First-principles data

* orthorhombic TiSiO4 (titanium orthosilicate) (Cmmm): PBEsol hole mass (harmonic mean over directions) 1.777 m_e, shear modulus (Hill average) 149.7 GPa, Young's modulus (Hill average) 375.9 GPa, Poisson's ratio (Hill average) 0.256, longitudinal speed of sound in a polycrystal 10.36 km/s
* monoclinic TeS3O8 (C2): PBEsol hole mass (harmonic mean over directions) 3.392 m_e
* rhombohedral ordered ZnSe0.8Te0.2 (R3m): BEEF-vdW hole mass (harmonic mean over directions) 0.273 m_e
* zincblende aluminum nitride, shear strain of +3% between the [110] and [001] directions: MGGAC (remark: doubtful) hole mass (harmonic mean over directions) 0.745 m_e
* triclinic Li2InScSSe3 (P1): PBEsol hole mass (harmonic mean over directions) 1.084 m_e
* triclinic C12H10Cl2HgN2O4 (P-1): mBJ (remark: doubtful) hole mass (harmonic mean over directions) 2.734 m_e
* trigonal HgZn5Te6 (P3m1): GLLB-SC hole mass (harmonic mean over directions) 0.234 m_e
* monoclinic GeIBr2 (C2/m), P = 1 GPa: rev-vdW-DF2 (remark: doubtful) hole mass (harmonic mean over directions) 2.027 m_e
* monoclinic PbGeSi4N8 (Pm): GFN1-xTB (tight binding) (remark: doubtful) hole mass (harmonic mean over directions) 2.406 m_e
* trigonal ZrP2O6H2 (P-3m1): rev-vdW-DF2 hole mass (harmonic mean over directions) 1.891 m_e
* C12H9NOS2 (P21/c): PBEsol+D3(BJ) hole mass (harmonic mean over directions) 1.936 m_e
* orthorhombic Cu4Zn2SiGeS8 (Amm2): r2SCAN hole mass (harmonic mean over directions) 0.506 m_e
* monoclinic aluminum niobate (C2/m), +1.6% strain applied along the [010] axis: PBEsol (remark: doubtful) hole mass (harmonic mean over directions) 2.927 m_e
* trigonal Na2ThSb2 (P-3m1): r2SCAN (remark: doubtful) hole mass (harmonic mean over directions) 0.414 m_e
* MgCl2, sheet, +1% biaxial strain in its plane: LDA hole mass (harmonic mean over directions) 0.891 m_e, energy relative to the unstrained cell 0.807 meV/atom, mean in-plane stress, positive in tension 0.512 N/m
* orthorhombic SbGaO3 (Pnma): r2SCAN hole mass (harmonic mean over directions) 2.425 m_e, median energy of the optical transitions 6.436 eV
* orthorhombic ordered SnS0.5Se0.5 (Pmc21): rev-vdW-DF2 hole mass (harmonic mean over directions) 0.460 m_e
* BaSrGeAs2 (P21), +1.5% biaxial strain in the (001) plane, other dimensions held: r2SCAN hole mass (harmonic mean over directions) 0.791 m_e, energy relative to the unstrained cell 3.664 meV/atom, mean in-plane stress, positive in tension 1.349 GPa
* orthorhombic Ga2BPAs2 (Imm2), +3% isotropic strain within the (001) plane: vdW-DF-cx (remark: doubtful: the gap is so narrow that the bands may be inverted) hole mass (harmonic mean over directions) 0.157 m_e
* triclinic C9H8BrNO2 (P-1), P = 4 GPa: rVV10 hole mass (harmonic mean over directions) 0.888 m_e
* tetragonal Zn7STe6 (I-4m2): mBEEF hole mass (harmonic mean over directions) 0.263 m_e
* orthorhombic Pb2ScBiSn2O9 (Cmmm): MS2 (remark: doubtful) hole mass (harmonic mean over directions) 1.459 m_e
* monoclinic Ca2LaNbO6 (P21/c), +1% strain applied along the [001] axis: TASK (remark: doubtful) hole mass (harmonic mean over directions) 3.096 m_e
* tetragonal CrO (chromium(II) oxide) (P42/mmc), -1.6% isotropic strain within the (001) plane: PBEsol (remark: doubtful) hole mass (harmonic mean over directions) 6.409 m_e
* triclinic C10H12N4O5S (P1): HSE06+D3 (remark: doubtful) hole mass (harmonic mean over directions) 5.521 m_e
* monoclinic SnGeSi4N8 (Pm), uniaxially strained by +1% along [100], zero transverse strain: PBEsol (remark: doubtful) hole mass (harmonic mean over directions) 1.403 m_e
* Cd6TiO8 (Fm-3m), at 2 GPa: PBEsol (remark: doubtful: the gap is so narrow that the bands may be inverted) hole mass (harmonic mean over directions) 0.841 m_e
* monoclinic ordered NaI1.5Br0.5 (C2/m): TASK (remark: doubtful) hole mass (harmonic mean over directions) 1.603 m_e
* triclinic C4H5IN2O (P-1), (010)-plane biaxial strain: -4.5%, cell clamped out of plane: rVV10 hole mass (harmonic mean over directions) 2.493 m_e, energy relative to the unstrained cell 6.838 meV/atom, mean in-plane stress, positive in tension -2.443 GPa
* C5H5ClIN (P21/m), -1.5% uniaxial strain along [001]: rVV10 (remark: doubtful) hole mass (harmonic mean over directions) 2.919 m_e
* Zn5SeTe4 (Cm), +3% uniaxial strain along [001]: LDA hole mass (harmonic mean over directions) 0.183 m_e, energy relative to the unstrained cell 5.944 meV/atom, uniaxial stress, positive in tension 2.411 GPa
* hexagonal tungsten trioxide (P6/mmm), +2% isotropic strain within the (11-20) plane: MS-PBEl (remark: doubtful) hole mass (harmonic mean over directions) 1.921 m_e